Task: estimate the DFT (r2SCAN) result for an O atom (bonded to 3 Ga; 3.86 Å from the defect) at interstitial H (charge -1; as a hydroxyl; nearest metals Ga at 2.4 Å, Zn at 2.5 Å, Zn at 2.7 Å, Ga at 3.2 Å and Ga at 3.2 Å) in amorphous oxide of Ga and Zn in the atomic ratio 2:1 (remark: such values missed their lab check; a learned potential made the glass; metals trap two of the electrons).
Answer: oxygen-17 quadrupolar coupling C_Q 6.76 MHz and EFG tensor asymmetry 0.31

Q: What does LAK on r2SCAN geometries give for an O atom (bonded to 3 In and 1 Ga at 1.90 to 2.34 Å) in amorphous In-Ga oxide (In:Ga = 3:1) (defect-free, quenched sample 6) (remark: such values missed their lab check; a learned potential made the glass)?
A: The oxygen-17 quadrupolar coupling C_Q is 1.90 MHz.

Q: What does DFT (r2SCAN) give for an O atom (bonded to 3 Ga; 3.35 Å from the defect) at an O vacancy holding two H (charge +2; as one H on metal and a hydroxyl; the missing O was bonded to 1 Ga and 3 Zn; nearest metals Zn at 1.7 Å, Zn at 2.0 Å, Zn at 2.9 Å, Ga at 3.0 Å and Zn at 3.1 Å) in amorphous oxide of Ga and Zn in the atomic ratio 1:2 (remark: such values missed their lab check; a learned potential made the glass; includes a lasting rearrangement of the glass)?
A: The oxygen-17 quadrupolar coupling C_Q is 6.02 MHz and the EFG tensor asymmetry is 0.30.

Q: What does DFT (r2SCAN) give for an O atom (bonded to 3 In and 1 Ga; 2.55 Å from the defect) at an O vacancy (charge 0; the missing O was bonded to 3 In and 1 Ga; nearest metals In at 2.0 Å, In at 2.1 Å, In at 2.1 Å, Ga at 2.3 Å and Ga at 4.0 Å) in amorphous In-Ga oxide (In:Ga = 2:1) (remark: such values missed their lab check; a learned potential made the glass; it may ionize in a larger cell)?
A: The oxygen-17 quadrupolar coupling C_Q is 2.94 MHz and the EFG tensor asymmetry is 0.55.

Task: estimate the LAK on r2SCAN geometries result for an O atom (bonded to 4 In; 3.71 Å from the defect) at an O vacancy with one H 3.2 Å away (charge -1; as H on metal; the missing O was bonded to 1 In, 1 Ga and 1 Zn; the metals nearest to the vacant site are In at 1.7 Å, In at 2.0 Å, In at 2.3 Å, Zn at 2.3 Å and Zn at 3.7 Å) in amorphous mixed oxide of indium, gallium and zinc in the atomic proportions 5:1:6 (remark: such values missed their lab check; a learned potential made the glass; the structure isn't a minimum in HSE06; metals trap two of the electrons, and in HSE06 such forms are almost never as stable as charge +1).
Answer: oxygen-17 quadrupolar coupling C_Q -2.38 MHz

Task: estimate the HSE06 on r2SCAN geometries result for an O atom (bonded to 1 In and 3 Zn; 3.58 Å from the defect) at interstitial H (charge -1; as a hydroxyl; nearest metals Zn at 2.4 Å, Zn at 2.9 Å, In at 2.9 Å, Zn at 2.9 Å and In at 3.0 Å) in amorphous In-Zn oxide (In:Zn = 1:3) (remark: such values missed their lab check; a learned potential made the glass; it may ionize in a larger cell; metals trap two of the electrons, and in HSE06 such forms are almost never as stable as charge +1; includes a lasting rearrangement of the glass).
Answer: oxygen-17 quadrupolar coupling C_Q 2.57 MHz

Task: estimate the LAK on r2SCAN geometries result for an O atom (bonded to 1 In, 1 Ga and 1 Zn; 3.20 Å from the defect) at interstitial H (charge +1; as a hydroxyl; nearest metals Ga at 2.5 Å, Zn at 2.6 Å, In at 3.0 Å, Zn at 3.0 Å and Zn at 3.1 Å) in amorphous mixed oxide of indium, gallium and zinc in the atomic proportions 1:3:6 (remark: such values missed their lab check; a learned potential made the glass).
Answer: oxygen-17 quadrupolar coupling C_Q 5.14 MHz

Q: What does LAK on r2SCAN geometries give for an O atom (bonded to 4 Zn; 2.28 Å from the defect) at an O vacancy (charge 0; the missing O was bonded to 1 Ga and 3 Zn; nearest metals Ga at 1.4 Å, Zn at 1.7 Å, Zn at 2.0 Å, Zn at 2.3 Å and Zn at 3.4 Å) in amorphous oxide of Ga and Zn in the atomic ratio 1:5 (remark: such values missed their lab check; a learned potential made the glass)?
A: The oxygen-17 quadrupolar coupling C_Q is 2.61 MHz.

Q: What does DFT (r2SCAN) give for an O atom (bonded to 4 In; 3.11 Å from the defect) at interstitial H (charge -1; as a hydroxyl; nearest metals In at 2.5 Å, In at 2.5 Å, In at 2.6 Å, In at 2.9 Å and In at 2.9 Å) in amorphous oxide of In and Zn in the atomic ratio 5:1 (remark: such values missed their lab check; a learned potential made the glass; the structure isn't a minimum in HSE06; it may ionize in a larger cell; metals trap two of the electrons, and in HSE06 such forms are almost never as stable as charge +1; includes a lasting rearrangement of the glass)?
A: The oxygen-17 quadrupolar coupling C_Q is 2.43 MHz and the EFG tensor asymmetry is 0.72.

Q: What does HSE06 on r2SCAN geometries give for an O atom (bonded to 1 In and 2 Ga; 2.42 Å from the defect) at interstitial H (charge -1; as H on metal; nearest metals Zn at 1.7 Å, Ga at 2.0 Å, In at 2.2 Å, In at 2.3 Å and Zn at 2.9 Å) in amorphous In-Ga-Zn oxide (In:Ga:Zn = 2:3:1) (remark: such values missed their lab check; a learned potential made the glass; usually not the lowest form at this charge)?
A: The oxygen-17 quadrupolar coupling C_Q is 4.82 MHz.

Q: What does LAK on r2SCAN geometries give for an O atom (bonded to 4 In at 2.10 to 2.26 Å) in amorphous mixed oxide of indium, gallium and zinc in the atomic proportions 10:1:1 (no defects, quench #7) (remark: such values missed their lab check; a learned potential made the glass)?
A: The oxygen-17 quadrupolar coupling C_Q is -2.79 MHz.

Task: estimate the LAK on r2SCAN geometries result for an O atom (bonded to 1 In and 2 Ga at 1.80 to 2.14 Å) in amorphous oxide of In and Ga in the atomic ratio 1:2 (no defects, quench #8) (remark: such values missed their lab check; a learned potential made the glass).
Answer: oxygen-17 quadrupolar coupling C_Q 4.43 MHz

Q: What does LAK on r2SCAN geometries give for an O atom (bonded to 2 Ga and 2 Zn; to 1 Ga and 2 Zn without the defect; 2.82 Å from the defect) at interstitial H (charge -1; as H on metal; nearest metals Ga at 1.6 Å, Ga at 2.5 Å, Zn at 2.7 Å, Ga at 2.8 Å and Zn at 3.0 Å) in amorphous Ga-Zn oxide (Ga:Zn = 1:1) (remark: such values missed their lab check; a learned potential made the glass; usually not the lowest form at this charge; includes a lasting rearrangement of the glass)?
A: The oxygen-17 quadrupolar coupling C_Q is 3.82 MHz.

Task: estimate the LAK on r2SCAN geometries result for an O atom (bonded to 3 Ga at 1.85 to 1.86 Å) in amorphous mixed oxide of indium, gallium and zinc in the atomic proportions 1:4:1 (no defects, quench #6) (remark: such values missed their lab check; a learned potential made the glass).
Answer: oxygen-17 quadrupolar coupling C_Q 4.67 MHz

Task: estimate the LAK on r2SCAN geometries result for an O atom (bonded to 4 In; 3.88 Å from the defect) at interstitial H (charge +1; as a hydroxyl; nearest metals In at 2.5 Å, In at 2.6 Å, In at 2.7 Å, In at 2.8 Å and In at 2.9 Å) in amorphous In2O3 (remark: such values missed their lab check; a learned potential made the glass).
Answer: oxygen-17 quadrupolar coupling C_Q 2.34 MHz

Task: estimate the DFT (r2SCAN) result for an O atom (bonded to 1 In, 1 Ga and 2 Zn; 3.88 Å from the defect) at interstitial H (charge +1; as a hydroxyl; nearest metals In at 2.5 Å, Zn at 2.5 Å, Zn at 2.8 Å, In at 2.9 Å and In at 3.0 Å) in amorphous mixed oxide of indium, gallium and zinc in the atomic proportions 3:2:1 (remark: such values missed their lab check; a learned potential made the glass).
Answer: oxygen-17 quadrupolar coupling C_Q -3.52 MHz and EFG tensor asymmetry 0.33

Task: estimate the DFT (r2SCAN) result for an O atom (bonded to 2 In, 1 Ga and 1 Zn; 3.30 Å from the defect) at interstitial H (charge -1; as H on metal; nearest metals In at 1.8 Å, In at 2.2 Å, In at 2.8 Å, Ga at 3.6 Å and In at 3.6 Å) in amorphous mixed oxide of indium, gallium and zinc in the atomic proportions 3:1:1 (remark: such values missed their lab check; a learned potential made the glass; the structure isn't a minimum in HSE06; usually not the lowest form at this charge; includes a lasting rearrangement of the glass).
Answer: oxygen-17 quadrupolar coupling C_Q 2.09 MHz and EFG tensor asymmetry 0.50

Q: What does LAK on r2SCAN geometries give for an O atom (bonded to 1 In and 3 Zn; 2.56 Å from the defect) at an O vacancy holding two H (charge 0; as two H on metals; the missing O was bonded to 2 In and 1 Zn; nearest metals Zn at 1.8 Å, In at 1.9 Å, In at 2.4 Å, In at 3.1 Å and Zn at 3.6 Å) in amorphous oxide of In and Zn in the atomic ratio 1:2 (remark: such values missed their lab check; a learned potential made the glass; the sign means little, as η is near 1)?
A: The oxygen-17 quadrupolar coupling C_Q is -1.49 MHz.

Q: What does DFT (r2SCAN) give for an O atom (bonded to 1 In and 2 Ga; to 3 Ga without the defect; 3.32 Å from the defect) at an O vacancy (charge 0; the missing O was bonded to 1 In and 2 Ga; nearest metals Ga at 1.4 Å, Ga at 1.5 Å, In at 3.3 Å, In at 3.4 Å and Ga at 3.5 Å) in amorphous In-Ga-Zn oxide (In:Ga:Zn = 1:2:1) (remark: such values missed their lab check; a learned potential made the glass; includes a lasting rearrangement of the glass)?
A: The oxygen-17 quadrupolar coupling C_Q is 3.32 MHz and the EFG tensor asymmetry is 0.53.

Task: estimate the DFT (r2SCAN) result for an O atom (bonded to 1 Ga and 2 Zn; 3.66 Å from the defect) at interstitial H (charge -1; as a hydroxyl; nearest metals Zn at 2.5 Å, Ga at 2.5 Å, Zn at 2.6 Å, Ga at 2.7 Å and Zn at 2.8 Å) in amorphous In-Ga-Zn oxide (In:Ga:Zn = 1:1:2) (remark: such values missed their lab check; a learned potential made the glass; metals trap two of the electrons, and in HSE06 such forms are almost never as stable as charge +1; includes a lasting rearrangement of the glass).
Answer: oxygen-17 quadrupolar coupling C_Q 4.71 MHz and EFG tensor asymmetry 0.42

Q: What does DFT (r2SCAN) give for an O atom (bonded to 1 In and 3 Zn; 3.33 Å from the defect) at an O vacancy (charge +2; the missing O was bonded to 2 In and 1 Ga; nearest metals Ga at 2.0 Å, In at 2.4 Å, In at 2.4 Å, Zn at 3.1 Å and Ga at 3.3 Å) in amorphous In-Ga-Zn oxide (In:Ga:Zn = 2:1:2) (remark: such values missed their lab check; a learned potential made the glass)?
A: The oxygen-17 quadrupolar coupling C_Q is -2.27 MHz and the EFG tensor asymmetry is 0.09.

Task: estimate the LAK on r2SCAN geometries result for an O atom (bonded to 2 In and 1 Ga at 1.80 to 2.19 Å) in amorphous oxide of In and Ga in the atomic ratio 1:5 (no defects, quench #8) (remark: such values missed their lab check; a learned potential made the glass).
Answer: oxygen-17 quadrupolar coupling C_Q 3.93 MHz

Task: estimate the HSE06 on r2SCAN geometries result for an O atom (bonded to 5 Zn; to 4 Zn without the defect; 3.49 Å from the defect) at an O vacancy (charge +2; the missing O was bonded to 4 Zn; nearest metals Zn at 2.0 Å, Zn at 2.1 Å, Zn at 2.3 Å, Zn at 2.5 Å and Zn at 3.3 Å) in amorphous In-Zn oxide (In:Zn = 1:5) (remark: such values missed their lab check; a learned potential made the glass; includes a lasting rearrangement of the glass).
Answer: oxygen-17 quadrupolar coupling C_Q -2.89 MHz

Task: estimate the LAK on r2SCAN geometries result for an O atom (bonded to 3 Ga; 2.57 Å from the defect) at an O vacancy holding one H (charge -1; as H on metal; the missing O was bonded to 2 Ga and 1 Zn; nearest metals Ga at 1.4 Å, Ga at 1.8 Å, Zn at 2.8 Å, Ga at 3.2 Å and Ga at 3.3 Å) in amorphous Ga-Zn oxide (Ga:Zn = 5:1) (remark: such values missed their lab check; a learned potential made the glass; metals trap two of the electrons).
Answer: oxygen-17 quadrupolar coupling C_Q 6.05 MHz

Task: estimate the LAK on r2SCAN geometries result for an O atom (bonded to 2 In and 1 Ga; 3.02 Å from the defect) at an O vacancy holding one H (charge -1; as H on metal; the missing O was bonded to 3 In and 1 Ga; nearest metals Ga at 1.5 Å, In at 2.4 Å, In at 2.4 Å, In at 2.5 Å and Ga at 3.6 Å) in amorphous oxide of In and Ga in the atomic ratio 1:1 (remark: such values missed their lab check; a learned potential made the glass; it may ionize in a larger cell; metals trap two of the electrons, and in HSE06 such forms are almost never as stable as charge +1).
Answer: oxygen-17 quadrupolar coupling C_Q 1.57 MHz